| compound | space group | system | theory | remark | result |
|---|---|---|---|---|---|
| loss of one H atom from adsorbed CH3CH2OH to the Mo(110) surface, leaving CH3CH2O* and H*, at a (CH3)3CN precoverage of 2.9 per nm² | - | surface cell area 1.75 nm² | harmonic transition-state theory on rev-vdW-DF2 | this method missed its lab check on clean surfaces' barriers; any barrier to entering the layer is left out | log10 of the reactive uptake coefficient at 300 °C, excluding site blocking by the layer -1.7 |
| a shorted capacitor of monoclinic (P21/c) ZrO2 (001) between Rh(110) electrodes | - | 8 cation planes thick, clamped to the polar phase's lattice, twofold axis a along the polar phase's long axis, fcc Rh strained to fit the film, abrupt single-domain model | HSE06 band edges on the r2SCAN+rVV10 line-up | this method missed its lab check | electron barrier height averaged over both interfaces 1.77 eV; valence band offset to the electrode Fermi level, averaged over both interfaces 3.51 eV |
| orthorhombic Hf0.5Zr0.5O2(100) on amorphous SiO2 | - | Zr atom (bonded to 6 O at 2.03 to 2.29 Å and 1 H at 2.15 Å; bonded to the added H; 1.1 Å into the orthorhombic Hf0.5Zr0.5O2 from the interface) at interstitial H (charge -1; 0.4 Å into the amorphous SiO2 from the interface) in a stack | r2SCAN ΔSCF on HSE06 geometries | atoms' shifts narrowly missed their lab check; one small model of the interface; the alloy is an ordered stand-in | Zr 3d core-level shift relative to the same atom in the defect-free structure -0.41 eV |
| second transition state in the aqueous cleavage of the Hf-O bond of Hf(OH)3-OTi(OH)3 (a cluster model of doped or mixed HfO2) by HCl | - | 3 further explicit waters, etchant at 1 mol/L, its parts already together, a path on which the metal first binds the new group; at this point: 2 H transfers | B3LYP-D4/C-PCM | - | Hf-O bond distance (bond to the leaving group) 2.308 Å; imaginary frequency magnitude 415 cm-1 |
| Cu | Fm-3m, No. 225 | Sc solute substituting for Cu at the 60° dislocation with Burgers vector 1/2⟨110⟩, Burgers vector b = 1/2⟨110⟩, ξ = ⟨110⟩, glide on (111), linear defect density of 1 per 7.6 Å | RPBE on PBEsol geometries | the same calculation in r2SCAN missed its lab check | binding energy to the dislocation (positive = attractive) 0.40 eV |
| HfZrO4 | Pc | N on O's site next to Ta on Hf's site, polar orthorhombic phase, Hf and Zr in alternate (001) planes, charge +1, spin 1/2, on the O site with 2 Hf and 1 Zr at a mean 2.11 Å, about C1 symmetry, nucleus: Zr with 6 O at 2.03 to 2.26 Å and 1 N at 2.28 Å, 2.28 Å from the atom with the most spin | HSE06 | not checked against measurements; this charge is never the stable one | ⁹¹Zr quadrupole coupling constant C_Q -24.3 MHz; asymmetry of the EFG tensor 0.54 |
| beta-Ga2O3 | C2/m, No. 12 | (Li(Ga) + Sn(Ga)) complex, charge 0, spin 1/2, on the Ga site with 6 O at a mean 2.00 Å and the Ga site with 6 O at a mean 2.00 Å, about C1 symmetry, nucleus: Li with 6 O at 1.97 to 2.16 Å, part of the defect, 2.15 Å from the atom with the most spin | HSE06 | - | isotropic hyperfine constant a(⁷Li) -1.52 MHz; dipolar HFCC A_dip of ⁷Li (A∥ = A_iso + 2A_dip) 2.53 MHz; ⁷Li quadrupole coupling constant (QCC) -0.14 MHz; ∫(ρ↑ − ρ↓) dV over the atom's Voronoi cell 0.000 electrons |
| [Mn(CH2N5)2(H2O)4] in water | - | octahedral, sextet, ligand bound by 2 ring N; ligand, in any protonation state: 5-aminotetrazolate | ωB97M-V/SMD//B3LYP-D4 with 12 explicit outer waters | - | total intrinsic atomic orbital (IAO) charge on the outer waters -0.01 e |
| hydroxylated α-Al2O3(0001) slab carrying 15.3 bridging OH groups per square nanometer of surface | - | C atom (in C10H14IrO4; bonded to 3 H and C; C-C 1.52 Å; one of 2 alike) of the adsorbed product of the step O-H* + Ir(acac)3 → O-Ir(acac)2* + Hacac, adsorbed at a surface density of 0.73 × 10¹⁴ per cm² | r2SCAN on r2SCAN+rVV10 geometries | the product may have lower forms | initial-state Bader charge of C (no core hole) -0.05 e; atoms-in-molecules (AIM) charge on C with the core vacancy present and its charge counted -1.12 e; gain in QTAIM electron population of the adsorbate due to the core hole (exaggerates the charge transfer) 0.13; initial-state C 1s CLS range over like atoms (max − min) 0.09 eV |
| elementary step Pt(acac)2* → Pt(CH3C(O)CHC(CH2)O)(acac)* + H* over Pt(111) | - | acac: acetylacetonate | harmonic transition-state theory on r2SCAN+rVV10//rev-vdW-DF2 | the same calculation in rev-vdW-DF2 missed its lab check on barriers | log10 of the rate constant of the forward reaction in s⁻¹ at 200 °C 7.0; log10 of the rate constant of the forward reaction in s⁻¹ at 300 °C 7.9; log10 of the rate constant of the forward reaction in s⁻¹ at 400 °C 8.5; base-10 logarithm of the per-site reverse rate constant in s⁻¹ at 300 °C and unit coverages 3.1; log₁₀ of the surface reaction probability per collision from the gas phase at 300 °C 0.0 |
| amorphous Ga-Zn-O with Ga:Zn = 5:1 | - | O atom (bonded to 2 Ga and 1 Zn; 2.72 Å from the defect) at interstitial H (charge -1; as H on metal; nearest metals Ga at 1.5 Å, Zn at 2.1 Å, Ga at 2.5 Å, Ga at 2.8 Å and Ga at 2.9 Å) | r2SCAN | not checked against measurements; a learned potential made the glass; usually not the lowest form at this charge; without the cell's charged background, about 0.2 eV higher per unit of positive charge; with the core hole its sign may differ | initial-state O 1s core-level binding energy shift relative to the O average in the defect-free film 0.23 eV; O 1s BE shift (initial state only, same atom, defective minus pristine) 0.27 eV |
| amorphous In-Ga-Zn oxide (In:Ga:Zn = 4:1:1) | - | O atom (neighbours Ga at 1.93 Å (which has 4 O), Ga at 2.08 Å (4 O), In at 2.13 Å (6 O), In at 2.21 Å (6 O); 2.58 Å from the defect) at interstitial H (charge -1; as H on metal; nearest metals Ga at 1.6 Å, In at 2.8 Å, In at 3.1 Å, In at 3.3 Å and Ga at 3.3 Å) | LAK on r2SCAN geometries | such values missed their lab check; a learned potential made the glass; usually not the lowest form at this charge | ¹⁷O C_Q 1.69 MHz; asymmetry η_Q of the quadrupole coupling tensor 0.24 |